First-principles data

- the gas-phase dissociative ionization e⁻ + Ru(CO)4(thf) → Ru(CO)3(thf) + CO⁺ + 2 e⁻, thf: tetrahydrofuran: ωB97M-V//ωB97X-D3(BJ) (remark: not checked against measurements) thermochemical threshold at 0 K 15.27 eV
- gas-phase dissociative ionization e⁻ + ZnH(NEt2) → Zn(NEt2) + H⁺ + 2 e⁻: r2SCAN-D4//ωB97X-D3(BJ) (remark: not checked against measurements) thermochemical threshold at 0 K 17.05 eV
- gas-phase dissociative electron attachment e⁻ + CF3C≡CF → C3F3⁻ + F, parent molecule: tetrafluoropropyne: PBE0-D3(BJ)//ωB97X-D3(BJ) (remark: not checked against measurements) thermochemical threshold at 0 K 2.82 eV
- the gas-phase dissociative ionization e⁻ + SrI → Sr + I⁺ + 2 e⁻: B2GP-PLYP-D3(BJ)//ωB97X-D3(BJ) (remark: not checked against measurements; the neutral has a lower form) thermochemical threshold at 0 K 13.33 eV
- gas-phase dissociative ionization e⁻ + GaCpCl2 → GaCl2 + Cp⁺ + 2 e⁻: B2GP-PLYP-D3(BJ)//ωB97X-D3(BJ) (remark: not checked against measurements) thermochemical threshold at 0 K 10.93 eV
- gas-phase ion-pair formation e⁻ + Ir(MeCp)(cod) → Ir(cod)⁺ + MeCp⁻ + e⁻, cod: 1,5-cyclooctadiene: B2GP-PLYP-D3(BJ)//ωB97X-D3(BJ) (remark: not checked against measurements) thermochemical threshold at 0 K 9.36 eV
- gas-phase ion-pair formation e⁻ + HfF(NMe2)3 → Hf(NMe2)3⁺ + F⁻ + e⁻: ωB97M-V//ωB97X-D3(BJ) (remark: not checked against measurements) thermochemical threshold at 0 K 9.04 eV
- gas-phase negative ion formation via e⁻ + GeBr<sub>3</sub>I → GeBr<sub>2</sub>I + Br⁻: CCSD(T)//ωB97X-D3(BJ) (remark: not checked against measurements) thermochemical threshold at 0 K -0.24 eV
- TaF<sub>2</sub>⁺ + NH<sub>2</sub> + 2e⁻ channel in electron ionization of gas-phase TaF<sub>2</sub>(NH<sub>2</sub>): r2SCAN-D4//ωB97X-D3(BJ) (remark: not checked against measurements) thermochemical threshold at 0 K 12.31 eV
- the gas-phase dissociative ionization e⁻ + MoO2F2 → MoO2F + F⁺ + 2 e⁻: B2GP-PLYP-D3(BJ)//ωB97X-D3(BJ) (remark: not checked against measurements) thermochemical threshold at 0 K 23.06 eV
- gas-phase ion-pair formation e⁻ + GaF3(NHMe2) → GaF3⁻ + HNMe2⁺ + e⁻: r2SCAN-D4//ωB97X-D3(BJ) (remark: not checked against measurements) thermochemical threshold at 0 K 7.86 eV
- the gas-phase dissociative electron attachment e⁻ + ZnMe(iPr) → Zn(iPr) + CH3⁻: PBE0-D3(BJ)//ωB97X-D3(BJ) (remark: not checked against measurements) thermochemical threshold at 0 K 2.96 eV
- gas-phase dissociative ionization e⁻ + SeH(iPr) → Se(iPr)⁺ + H + 2 e⁻: r2SCAN-D4//ωB97X-D3(BJ) (remark: not checked against measurements) thermochemical threshold at 0 K 11.63 eV
- the gas-phase dissociative ionization e⁻ + Al(acac) → Al⁺ + acac + 2 e⁻, acac: acetylacetonato: r2SCAN-D4//ωB97X-D3(BJ) (remark: not checked against measurements) thermochemical threshold at 0 K 11.23 eV
- gas-phase negative ion formation via e⁻ + MoH<sub>2</sub>F<sub>3</sub> → MoHF<sub>3</sub> + H⁻: ωB97M-V//ωB97X-D3(BJ) (remark: not checked against measurements) thermochemical threshold at 0 K 0.96 eV
- Mg(OH)⁺ + OH + 2e⁻ channel in electron ionization of gas-phase Mg(OH)<sub>2</sub>: PBE0-D3(BJ)//ωB97X-D3(BJ) (remark: not checked against measurements) thermochemical threshold at 0 K 11.95 eV
- dissociative attachment of a free electron to CHFClI (gas phase, products CHFCl⁻ and I): ωB97M-V//ωB97X-D3(BJ) (remark: not checked against measurements) thermochemical threshold at 0 K 0.85 eV
- gas-phase dissociative electron attachment e⁻ + toluene → CH2Ph + H⁻: PBE0-D3(BJ)//ωB97X-D3(BJ) (remark: not checked against measurements) thermochemical threshold at 0 K 3.09 eV
- e + RuH<sub>2</sub>(CO)<sub>4</sub> → H + RuH(CO)<sub>4</sub>+ + 2e (dissociative ionization, gas phase): B2GP-PLYP-D3(BJ)//ωB97X-D3(BJ) (remark: not checked against measurements) thermochemical threshold at 0 K 10.01 eV
- gas-phase ion-pair formation e⁻ + InMeI → InMe⁺ + I⁻ + e⁻: ωB97M-V//ωB97X-D3(BJ) (remark: not checked against measurements) thermochemical threshold at 0 K 6.07 eV
- gas-phase dissociative ionization e⁻ + InMe(NHMe) → InMe⁺ + NHMe + 2 e⁻: ωB97M-V//ωB97X-D3(BJ) (remark: not checked against measurements) thermochemical threshold at 0 K 8.71 eV
- gas-phase dissociative ionization e⁻ + GeMe2(NH2) → GeMe2 + NH2⁺ + 2 e⁻: B2GP-PLYP-D3(BJ)//ωB97X-D3(BJ) (remark: not checked against measurements; a structure keeps a stray imaginary mode) thermochemical threshold at 0 K 13.63 eV
- the gas-phase dissociative ionization e⁻ + In(OMe) → In⁺ + OCH3 + 2 e⁻: B2GP-PLYP-D3(BJ)//ωB97X-D3(BJ) (remark: not checked against measurements) thermochemical threshold at 0 K 9.21 eV
- dissociative electron attachment to gas-phase Fe(OH)<sub>2</sub> producing Fe(OH)⁻ and OH: PBE0-D3(BJ)//ωB97X-D3(BJ) (remark: not checked against measurements) thermochemical threshold at 0 K 3.35 eV
- gas-phase ion-pair formation e⁻ + GeCl3(acac) → GeCl2(acac)⁺ + Cl⁻ + e⁻, acac: acetylacetonato: B2GP-PLYP-D3(BJ)//ωB97X-D3(BJ) (remark: not checked against measurements) thermochemical threshold at 0 K 5.80 eV
- dissociative ionization of gaseous GaClI<sub>2</sub> into GaClI + I⁺ + 2 e⁻ by electron impact: B2GP-PLYP-D3(BJ)//ωB97X-D3(BJ) (remark: not checked against measurements) thermochemical threshold at 0 K 13.14 eV
- the gas-phase dissociative electron attachment e⁻ + CH2=CMeCOOMe → CH3C(CH2)CO2⁻ + CH3, parent molecule: methyl methacrylate: PBE0-D3(BJ)//ωB97X-D3(BJ) (remark: not checked against measurements) thermochemical threshold at 0 K 0.34 eV
- the gas-phase dissociative ionization e⁻ + PCl2(NCO) → PCl2 + NCO⁺ + 2 e⁻: r2SCAN-D4//ωB97X-D3(BJ) (remark: not checked against measurements) thermochemical threshold at 0 K 15.15 eV
- gas-phase dissociative ionization e⁻ + CuCp(C2Me2) → Cu(C2Me2) + Cp⁺ + 2 e⁻, C2Me2: 2-butyne: PBE0-D3(BJ)//ωB97X-D3(BJ) (remark: not checked against measurements) thermochemical threshold at 0 K 11.71 eV
- gas-phase electron-impact dissociative ionization Mo(CO)4(PH3) + e⁻ → CO⁺ + Mo(CO)3(PH3) + 2e⁻: ωB97M-V//ωB97X-D3(BJ) (remark: not checked against measurements) thermochemical threshold at 0 K 15.74 eV
- the gas-phase ion-pair formation e⁻ + AgCl(PH3) → Ag(PH3)⁺ + Cl⁻ + e⁻: CCSD(T)//ωB97X-D3(BJ) (remark: not checked against measurements) thermochemical threshold at 0 K 6.64 eV
- dissociative attachment of a free electron to InH<sub>2</sub>Br (gas phase, products InH<sub>2</sub>⁻ and Br): CCSD(T)//ωB97X-D3(BJ) (remark: not checked against measurements) thermochemical threshold at 0 K 2.25 eV